{"formula": "Sr2LaInN", "sg": "P4/mmm, tetragonal", "xc": "r2SCAN+rVV10", "formation energy [eV/atom]": -0.83}